{"compound": "C38-type MnAlGe", "system": "(100) face, 5.8 Å slab", "method": "PET-OMat-S (machine-learned potential)", "surface energy [J/m²]": 1.35}
{"compound": "CaCu5-type LaCu5", "space_group": "P6/mmm, no. 191", "system": "lanthanum-site hafnium, 16.7% Hf substitution", "method": "DFT-PBEsol", "density of states within about 0.4 eV of the Fermi level [states/eV per atom]": 0.594}
{"compound": "HfTi3N4", "space_group": "Cmmm", "system": "Bi substituting for Ti (site 1 of 2), 1 in 12", "method": "r2SCAN+SOC", "remark": "doubtful: it includes the strain energy of another functional's geometry", "substitution energy [eV]": 9.30}
{"compound": "rhombohedral AuAg", "space_group": "R-3m, no. 166", "system": "(11-20) face, 5.7 Å slab", "method": "DFT-PBEsol", "density of states within about 0.2 eV of the Fermi level [states/eV per atom]": 0.280}